Simulation summary

Calculations on orthorhombic AlInZr2 in Pmmm, no. 47 with AM05 yield a cell volume per atom of 20.1 Å3/atom.
Calculations on the (10-10) surface of CaO in P63/mmc (10.3 Å film) with DFT (PBEsol) yield an electron affinity of 1.36 eV. Experiment gives CaO (Fm-3m) an electron affinity of 0.8 eV (approximate).